DFT results

Formula; Symmetry; Case; Functional; Remark; Result; lab value
Mo2SSe2Te; No. 11; 2D sheet, 1L nanosheet; PET-MAD-S 1.6+D3(BJ) (machine-learned potential); -; formation energy from the elements -0.63 eV atom⁻¹; -
Li3BS3; No. 62; v_S[0] center (site 2 of 2), 28-atom supercell; PBE0; -; "calculated maximum bandgap in the neighbourhood of the Fermi energy 3.055 eV; calculated E_gap (HOMO-LUMO) 3.055 eV"; -
SnSi2S5O; P1; -; PBE+D3; -; calculated bandgap energy 1.46 eV; -
Ga3AlO6; No. 8; -; DFT (PBEsol); -; "a-axis lattice constant 12.20 angstrom; b-axis length 3.025 angstrom; lattice parameter c 5.768 angstrom"; -
In3AlGa2P2As4; C222; -; WC; doubtful: it includes the strain energy of another functional's geometry; formation energy from the elements -0.27 eV atom⁻¹; -
Cu4Zn2ZrGeS8; Amm2; -; DFT (PBE); -; CBM effective mass 0.19 m_e; -
Pt3TeSSe4; No. 8; Te_Pt[0] center (next to 2 S and 4 Se), 27-atom supercell; rev-vdW-DF2; -; DOS within ~0.4 eV of EF 0.316 states/eV per atom; -
Zr3Ta3Mo2Si4; Amm2; W substituting for Mo (next to 1 Mo, 4 Si, 6 Ta and 4 Zr), 1 in 4; DFT (PBEsol); -; DOS within ~0.4 eV of EF 0.636 states/eV per atom; -
WMo3O12; No. 38; 2D sheet, 2-layer-thick film; r²SCAN+rVV10; -; "average nearest-neighbor distance 1.796 angstrom; geometric thickness (center to center of the outermost atoms) 13.40 angstrom; average spacing between adjacent layers 7.061 angstrom"; -
ScTaRu2(110) surface; No. 225; slab thickness = 6.7 Å; DFT (PBEsol); -; surface energy 2.62 J/m2; -
Li3NbS4; No. 215; Cu_Li center, 1 out of 12; r2SCAN meta-GGA; -; substitutional energy 1.64 eV; -
Li8TiO6; No. 185; v_O[0] center (next to 6 Li and 1 Ti), relative to the pure elements, supercell of 30 atoms; SevenNet-l3i5+D3(BJ) (machine-learned potential); -; energy of formation 6.98 eV; -
In(101) surface; No. 139; slab thickness = 12.9 Å; MS2; doubtful: it includes the strain energy of another functional's geometry; surface energy 0.47 J/m2; In (I4/mmm): mean surface energy 0.63 J/m² (generally measured just below the melting point)
AgCuBr2; R3m; (11-20) surface, 8.4 Å film; HSEsol; -; ionisation energy 6.43 eV; -
Ta4C3P; No. 221; -; PET-OMat-S (machine-learned potential); -; "Hill-averaged shear modulus GH 114.7 GPa; polycrystalline Young's modulus (Hill) 299.9 GPa; highest Gamma-point phonon wavenumber of the calculated cell 514.5 cm⁻¹"; -
TiAl3; C2/m; Hf substituting for Ti, 1 in 6; DFT-LDA; -; DOS within ~0.4 eV of EF 0.581 states/eV per atom; -
InAl2P3; I-4m2; -; DFT (PBEsol); -; highest Gamma-point phonon wavenumber of the calculated cell 428.1 cm⁻¹; -
fcc Cu; -; H_i[0] center, 27-atom supercell; DFT-LDA; -; DOS within ~0.4 eV of EF 0.285 states/eV per atom; -
Al2AsSb(11-20) surface; No. 160; slab thickness = 6.3 Å; DFT (PBEsol); doubtful: it includes the strain energy of another functional's geometry; surface energy 0.69 J/m2; -
α-MgCl2; R-3m; sheet, 1 layer; DFT-LDA; -; electron affinity 2.96 eV; -
Ta2PdS6; No. 12; 2D sheet, 2-layer-thick film; DFT-LDA; -; DOS within ~0.2 eV of EF 0.145 states/eV per atom; -
Ga4P3N; No. 215; -; PET-MAD-S 1.6+D3(BJ) (machine-learned potential); -; volume 17.5 A^3/atom; -
CdSnSiGeO7; No. 1; -; HSE03; -; calculated bandgap energy 3.55 eV; -
sylvite (KCl); -; (001)-oriented surface, slab thickness = 18.7 Å; PBE+D3(BJ); -; calculated direct gap Eg,dir 5.084 eV; bulk KCl (Fm-3m): band gap 8.7 eV (single crystal, direct)